ZrTi₂O₆ [Cm] (at 2.5 GPa) was studied in r²SCAN, where its cell parameter a equals 9.781 angstrom, its lattice parameter b equals 3.637 angstrom, its unit cell dimension c equals 6.596 angstrom, its density equals 4.578 g cm⁻³, its mean distance to the closest neighbouring atom equals 1.878 angstrom and its shortest Zr nearest-neighbour distance equals 2.045 angstrom. When ZrTi2O6 (srilankite, Pbcn) at ambient pressure is measured, the density is 4.77 g/cm³.
AgHg₂InTe₄ [I4̄2m] was studied in LAK (remark: doubtful: it includes the strain energy of another functional's geometry), where its ΔE_f equals -0.22 eV/atom.
Within MS0, LuCuO₂ [P6₃/mmc] (under biaxial strain of -1.5% in the (101̄0) plane) is found to have a mean atomic volume of 14.4 Å³ per atom.
Hf₂CoN [Cmcm] was studied in r²SCAN, where its DOS within ~0.2 eV of E_F equals 0.623 states/eV per atom.
PtAu₂Zn [I4̄m2] was studied in HSEsol, where its calculated E_gap equals 0.00 eV.
Within r²SCAN, beta-lead dioxide [P4₂/mnm] (under biaxial strain of +1% in the (110) plane) is found to have a strain energy of 3.282 meV atom⁻¹ and an average in-plane normal stress (+ tensile, − compressive) of 3.644 GPa.
Within PBEsol, TiMoCu [P4/nmm] (under biaxial strain of +1.5% in the (100) plane) is found to have a mean atomic volume of 14.4 Å³ per atom.
Within HSEsol, HfFe₅ [Cmmm] is found to have a DOS within ~0.2 eV of E_F of 0.409 states/eV per atom, a spin polarization near E_F of -21.14 % and a highest spin magnetic moment among all atomic sites of 3.088 Bohr magnetons.
Within LDA, MnAlTe [F-43m] (on the lattice of MnRhTe) is found to have a calculated E_gap of 0.00 eV.
Within r²SCAN, LiBa₄AgC₂O₁₀ [I4̄2m] is found to have a mean atomic volume of 14.5 Å³ per atom.
Within PBEsol, HfZr2O6 [Cm] is found to have a mean atomic volume of 13.5 Å³ per atom.
Within HSE03, V8NiPd2Pt [C2/m] is found to have a calculated E_gap of 0.00 eV.